{"formula": "H3BOF4", "sg": "P-1", "xc": "rVV10", "lowest optical-branch frequency at the BZ center (negative for an imaginary mode) [cm^-1]": 73.45}
{"formula": "orthorhombic Au4AgSn3", "sg": "Pmm2, orthorhombic", "xc": "PET-OMat-S (machine-learned potential)", "lowest optical-branch frequency at the BZ center (negative for an imaginary mode) [cm^-1]": 26.75}
{"formula": "AlB2-type hafnium diboride", "case": "+3% uniaxial strain along [11-20]", "xc": "DFT-r2SCAN", "lowest optical-branch frequency at the BZ center (negative for an imaginary mode) [cm^-1]": 424.8}
{"formula": "rhombohedral Ba2CuO2Br", "sg": "R-3m, rhombohedral", "xc": "DFT-PBEsol", "lowest optical-branch frequency at the BZ center (negative for an imaginary mode) [cm^-1]": 43.60, "mean phonon thermal conductivity κph at a temperature of 300 K [W/(m·K)]": 3.638, "lattice thermal conductivity κ⊥ (normal to c) at 300 K [W/(m·K)]": 3.869, "c-axis κ_lat at 300 K [W/(m·K)]": 3.175, "directionally averaged lattice thermal conductivity at 300 K without isotope scattering [W/(m·K)]": 3.663}
{"formula": "rhombohedral MgAlPSe", "sg": "R3m, rhombohedral", "xc": "DFT-PBEsol", "lowest optical-branch frequency at the BZ center (negative for an imaginary mode) [cm^-1]": 70.44}
{"formula": "rhombohedral BAl4AsSb4", "sg": "R3m, rhombohedral", "xc": "PET-OMAD-S (machine-learned potential)", "lowest optical-branch frequency at the BZ center (negative for an imaginary mode) [cm^-1]": 37.06}
{"formula": "ZrTiTe4", "sg": "P2/m", "case": "+2.4% biaxial strain in the (100) plane, other dimensions held", "xc": "rVV10", "lowest optical-branch frequency at the BZ center (negative for an imaginary mode) [cm^-1]": 53.38}
{"formula": "Mg5S4Te", "sg": "I-4m2", "xc": "DFT-PBEsol", "lowest optical-branch frequency at the BZ center (negative for an imaginary mode) [cm^-1]": 47.55, "relative permittivity εr (electronic contribution, averaged over directions)": 4.541, "polarization-averaged long-wavelength refractive index": 2.131, "optical anisotropy Δn (ne − no)": -0.004}
{"formula": "Ca3Ga2As4", "sg": "C2/c", "case": "on the lattice of Ca3Ga2P4", "xc": "DFT-PBEsol", "lowest optical-branch frequency at the BZ center (negative for an imaginary mode) [cm^-1]": 64.76}
{"formula": "tetragonal PbSiGe6", "sg": "I-4, tetragonal", "case": "+1% biaxial strain in the (001) plane", "xc": "PET-OMAD-S (machine-learned potential)", "lowest optical-branch frequency at the BZ center (negative for an imaginary mode) [cm^-1]": 54.27}
{"formula": "zincblende mercury telluride", "case": "-3% biaxial strain in the (001) plane", "xc": "MACE-MPA-0 (machine-learned potential)", "lowest optical-branch frequency at the BZ center (negative for an imaginary mode) [cm^-1]": 98.48}
{"formula": "tetragonal Ta3Mo5", "sg": "P4mm, tetragonal", "xc": "EAM (force field)", "lowest optical-branch frequency at the BZ center (negative for an imaginary mode) [cm^-1]": 65.27}
{"formula": "monoclinic Ti2Mo2C3", "sg": "C2/m, monoclinic", "xc": "DFT-r2SCAN", "lowest optical-branch frequency at the BZ center (negative for an imaginary mode) [cm^-1]": 185.8}
{"formula": "chalcopyrite AgFeSe2", "xc": "DFT-r2SCAN", "lowest optical-branch frequency at the BZ center (negative for an imaginary mode) [cm^-1]": 30.25}
{"formula": "trigonal Pb2SnSTe2", "sg": "P3m1, trigonal", "case": "-0.8% biaxial strain in the (0001) plane", "xc": "PET-OMat-S (machine-learned potential)", "lowest optical-branch frequency at the BZ center (negative for an imaginary mode) [cm^-1]": 29.64}
{"formula": "tetragonal Sc2SbSe", "sg": "P4/mmm, tetragonal", "case": "on the lattice of In2SbSe", "xc": "DFT-r2SCAN", "lowest optical-branch frequency at the BZ center (negative for an imaginary mode) [cm^-1]": 47.61}
{"formula": "monoclinic Sr2HgO2Cl2", "sg": "C2/m, monoclinic", "case": "-1% biaxial strain in the (001) plane", "xc": "DFT-PBEsol", "lowest optical-branch frequency at the BZ center (negative for an imaginary mode) [cm^-1]": 36.06, "relative permittivity εr (electronic contribution, averaged over directions)": 3.650, "polarization-averaged long-wavelength refractive index": 1.911}
{"formula": "orthorhombic Ca2Au3Ga", "sg": "Pmm2, orthorhombic", "xc": "DFT-r2SCAN", "lowest optical-branch frequency at the BZ center (negative for an imaginary mode) [cm^-1]": 47.21}
{"formula": "cubic YLaAl4", "sg": "F-43m, cubic", "xc": "DFT-r2SCAN", "lowest optical-branch frequency at the BZ center (negative for an imaginary mode) [cm^-1]": 135.4}
{"formula": "trigonal mercuric oxide", "sg": "P3_221, trigonal", "case": "+3% biaxial strain in the (11-20) plane", "xc": "HSE06+D3(BJ)", "lowest optical-branch frequency at the BZ center (negative for an imaginary mode) [cm^-1]": 34.24}
{"formula": "MgB2GeO6", "sg": "R-3", "case": "+1.5% biaxial strain in the (11-20) plane", "xc": "DFT-r2SCAN", "lowest optical-branch frequency at the BZ center (negative for an imaginary mode) [cm^-1]": 260.0, "relative permittivity εr (electronic contribution, averaged over directions)": 3.155, "polarization-averaged long-wavelength refractive index": 1.776}
{"formula": "monoclinic AlInGa2N2As2", "sg": "Pm, monoclinic", "case": "+1.5% biaxial strain in the (001) plane", "xc": "PET-OMat-S (machine-learned potential)", "lowest optical-branch frequency at the BZ center (negative for an imaginary mode) [cm^-1]": 74.57}
{"formula": "rhombohedral Sc2CS", "sg": "R3m, rhombohedral", "xc": "SevenNet-0 (machine-learned potential)", "lowest optical-branch frequency at the BZ center (negative for an imaginary mode) [cm^-1]": 179.0}
{"formula": "rhombohedral cadmium metastannate", "case": "+2.4% biaxial strain in the (10-10) plane, other dimensions held", "xc": "DFT-r2SCAN", "lowest optical-branch frequency at the BZ center (negative for an imaginary mode) [cm^-1]": 95.20, "relative permittivity εr (electronic contribution, averaged over directions)": 4.471, "polarization-averaged long-wavelength refractive index": 2.115}